According to GW (G0W0 from PBE), monoclinic W4S7Te (Cm, No. 8) has a calculated bandgap of 1.28 eV.
At the revPBE level, cubic RuMo2 (Fm-3m, No. 225) (same cell size and shape as Mo2Co) shows a calculated bandgap of 0.00 eV.
At the DFT-PBE level, monoclinic Cu3HgS4 (Pm, No. 6) (under 4.5 GPa) shows a calculated bandgap of 0.00 eV.
At the PW91 level, tetragonal AlScN2 (P4/mmm, No. 123) shows a calculated bandgap of 0.74 eV.
At the DFT-PBE level, monoclinic Al4ZnMgO8 (Cm, No. 8) (under biaxial strain of +0.75% in the (001) plane) shows a calculated bandgap of 3.23 eV.
At the DFT-r2SCAN level, trigonal Al3PAs2 (P3m1, No. 156) shows a calculated bandgap of 1.73 eV.
According to revPBE, tetragonal HfSiO (P4/nmm, No. 129) has a calculated bandgap of 0.00 eV.
According to GW (G0W0 from LDA), CsCl-type CsI (under biaxial strain of -3.6% in the (110) plane) has a calculated bandgap of 5.49 eV. As measured, CsI (B2 (CsCl type), Pm-3m) has a band gap of 6.4 eV (at zero pressure).